First-principles data

Y3Al5O12 garnet, La substituting for Y (La_Y), dopant-favourable growth limit, (Δμ_La, Δμ_Y) = (-8.14, -8.43) eV with respect to the elements by r²SCAN with HSE06 band edges (remark: not checked against measurements) -> formation energy with Fermi level at valence band top (charge 0) 0.67 eV, formation energy with Fermi level in mid gap 0.67 eV
bare W(110) slab, reaction [S]* + Ta(NMe2)5 → NMe2* + [S]Ta(NMe2)4 (Ta(NMe2)5 = pentakis(dimethylamido)tantalum) at a full inhibitor layer of butanethiol (bound by BuSH → C4H9* + S* + ½ H2; 2.7 per nm²), 1.48 nm² periodic slab model by r²SCAN+rVV10 -> Bader charge of the reacting W atom at the transition state 0.38 e, Bader charge of the reacting S atom at the transition state -0.93 e, Bader charge of the reacting Ta atom at the transition state 2.55 e, Bader charge of the reacting N atom at the transition state -1.16 e
GaP, S substituting for P (S_P), charge state +1, free-carrier scattering neglected, defect concentration 1 × 10²⁰ cm⁻³ by PBEsol (partly with r²SCAN force constants) + T-matrix and Boltzmann transport (remark: the same calculation in r2SCAN missed its lab check on dopants that give free carriers) -> lattice thermal conductivity at 300 K (with only the defect's mass change) 96.9 W/(m K)
Cu (Fm-3m, #225), vacancy-trapped hydrogen, H adjacent to 5 Cu, relative to the vacancy-free host and H2 gas by DFT (r2SCAN) (remark: not checked against measurements) -> solution energy (without zero-point energy) 1.31 eV, solution energy (with zero-point energy) 1.32 eV